Calculated properties

In the lab, SiO2 (amorphous) shows an electronic permittivity of 2.15 (high-frequency dielectric constant). r²SCAN gives SiO2 (Cmc21) a position of the strongest Raman peak of 206 cm⁻¹, an area fraction of the most intense Raman line in per cent of 22, a differential Raman cross section per unit volume of the strongest line of 9.1 ×10⁻⁹ per cm per sr, a Raman scattering efficiency integrated over the whole spectrum of 42 ×10⁻⁹ per cm per sr and a Tr(ε_∞)/3 of 1.98. r²SCAN predicts that Al2GeS (I-42d) has a position of the strongest Raman peak of 318 cm⁻¹, an area fraction of the most intense Raman line in per cent of 77, a differential Raman cross section per unit volume of the strongest line of 7500 ×10⁻⁹ per cm per sr, a Raman scattering efficiency integrated over the whole spectrum of 9700 ×10⁻⁹ per cm per sr and a Tr(ε_∞)/3 of 8.90. r²SCAN gives C15 YNi2 a position of the strongest Raman peak of 185 cm⁻¹. r²SCAN gives ordered Ba0.2Sr0.8O (C2/m) a position of the strongest Raman peak of 411 cm⁻¹, an area fraction of the most intense Raman line in per cent of 38, a differential Raman cross section per unit volume of the strongest line of 6.0 ×10⁻⁹ per cm per sr, a Raman scattering efficiency integrated over the whole spectrum of 16 ×10⁻⁹ per cm per sr and a Tr(ε_∞)/3 of 3.61. r²SCAN gives magnesium aluminum oxide (MgAl4O7) (C2/c) a position of the strongest Raman peak of 485 cm⁻¹, an area fraction of the most intense Raman line in per cent of 22, a differential Raman cross section per unit volume of the strongest line of 8.6 ×10⁻⁹ per cm per sr, a Raman scattering efficiency integrated over the whole spectrum of 39 ×10⁻⁹ per cm per sr and a Tr(ε_∞)/3 of 2.69. r²SCAN predicts that Cu2Al2TeS3 (C2) has a position of the strongest Raman peak of 279 cm⁻¹, an area fraction of the most intense Raman line in per cent of 51, a differential Raman cross section per unit volume of the strongest line of 1800 ×10⁻⁹ per cm per sr, a Raman scattering efficiency integrated over the whole spectrum of 3500 ×10⁻⁹ per cm per sr and a Tr(ε_∞)/3 of 6.75. r²SCAN gives La2SiO5 (C2/c) a position of the strongest Raman peak of 329 cm⁻¹, an area fraction of the most intense Raman line in per cent of 9, a differential Raman cross section per unit volume of the strongest line of 35 ×10⁻⁹ per cm per sr, a Raman scattering efficiency integrated over the whole spectrum of 380 ×10⁻⁹ per cm per sr and a Tr(ε_∞)/3 of 3.48. r²SCAN gives BeZnSi2As4 (I-4) a position of the strongest Raman peak of 150 cm⁻¹, an area fraction of the most intense Raman line in per cent of 22, a differential Raman cross section per unit volume of the strongest line of 1600 ×10⁻⁹ per cm per sr, a Raman scattering efficiency integrated over the whole spectrum of 7300 ×10⁻⁹ per cm per sr and a Tr(ε_∞)/3 of 10.30. r2SCAN+rVV10 and r2SCAN gives HgGeSe (Pmn21) a position of the strongest Raman peak of 158 cm⁻¹, an area fraction of the most intense Raman line in per cent of 33, a differential Raman cross section per unit volume of the strongest line of 24000 ×10⁻⁹ per cm per sr, a Raman scattering efficiency integrated over the whole spectrum of 71000 ×10⁻⁹ per cm per sr and a Tr(ε_∞)/3 of 13.61. r2SCAN+rVV10 and r2SCAN gives BaSr2Sb2 (P-3m1) a position of the strongest Raman peak of 97 cm⁻¹, an area fraction of the most intense Raman line in per cent of 70, a differential Raman cross section per unit volume of the strongest line of 1600 ×10⁻⁹ per cm per sr, a Raman scattering efficiency integrated over the whole spectrum of 2300 ×10⁻⁹ per cm per sr and a Tr(ε_∞)/3 of 6.96. r²SCAN predicts that IrSn2 intermetallic (Fm-3m) has a position of the strongest Raman peak of 148 cm⁻¹. r²SCAN predicts that silver cadmium gallium sulfide (AgCd2GaS4) (I-42m) has a position of the strongest Raman peak of 249 cm⁻¹, an area fraction of the most intense Raman line in per cent of 42, a differential Raman cross section per unit volume of the strongest line of 930 ×10⁻⁹ per cm per sr, a Raman scattering efficiency integrated over the whole spectrum of 2200 ×10⁻⁹ per cm per sr and a Tr(ε_∞)/3 of 5.80. r2SCAN+rVV10 and r2SCAN predicts that alpha-Cs3Sb2Cl9 (P-3m1) has a position of the strongest Raman peak of 248 cm⁻¹, an area fraction of the most intense Raman line in per cent of 33, a differential Raman cross section per unit volume of the strongest line of 800 ×10⁻⁹ per cm per sr, a Raman scattering efficiency integrated over the whole spectrum of 2400 ×10⁻⁹ per cm per sr and a Tr(ε_∞)/3 of 3.58. r²SCAN predicts that thortveitite-type In2Si2O7 has a position of the strongest Raman peak of 177 cm⁻¹, an area fraction of the most intense Raman line in per cent of 22, a differential Raman cross section per unit volume of the strongest line of 15 ×10⁻⁹ per cm per sr, a Raman scattering efficiency integrated over the whole spectrum of 70 ×10⁻⁹ per cm per sr and a Tr(ε_∞)/3 of 3.23. r²SCAN gives sinoite (Si2ON2) a position of the strongest Raman peak of 185 cm⁻¹, an area fraction of the most intense Raman line in per cent of 77, a differential Raman cross section per unit volume of the strongest line of 67 ×10⁻⁹ per cm per sr, a Raman scattering efficiency integrated over the whole spectrum of 87 ×10⁻⁹ per cm per sr and a Tr(ε_∞)/3 of 3.19. r²SCAN gives CaAl12Si4O27 (P-3) a position of the strongest Raman peak of 910 cm⁻¹, an area fraction of the most intense Raman line in per cent of 12, a differential Raman cross section per unit volume of the strongest line of 3.7 ×10⁻⁹ per cm per sr, a Raman scattering efficiency integrated over the whole spectrum of 30 ×10⁻⁹ per cm per sr and a Tr(ε_∞)/3 of 3.06.